When N at the O position in Ba₈Al₁₀O₅(BO₃)₁₂ in #2 (Wyckoff position 2i (0.2, 0.85, 0.33)) is calculated with r2SCAN with HSE06 band edges (remark: further charges may be stable), the E_ZPL (electron capture, initial charge 0) is 3.53 eV, the relaxation energy for electron capture in charge state 0 is 1.24 eV, the avg. phonon energy (e⁻ capture at q = 0) is 93 meV, the S (Huang–Rhys, lower bound) for e⁻ capture at q = 0 is 13.3, the classical ΔEb for nonradiative electron capture at charge 0 is 1.05 eV and the luminescence band maximum for radiative capture of an electron by the defect with charge 0 is 2.28 eV.

We ran r2SCAN with HSE06 band edges on Al on Ge's site in β-Ge3N4 in P63/m (remark: further charges may be stable) and found that its E_ZPL (electron capture, initial charge 0) is 2.75 eV, its relaxation energy for electron capture in charge state 0 is 0.73 eV, its avg. phonon energy (e⁻ capture at q = 0) is 62 meV, its S (Huang–Rhys, lower bound) for e⁻ capture at q = 0 is 11.7, its classical ΔEb for nonradiative electron capture at charge 0 is 1.39 eV and its luminescence band maximum for radiative capture of an electron by the defect with charge 0 is 2.02 eV.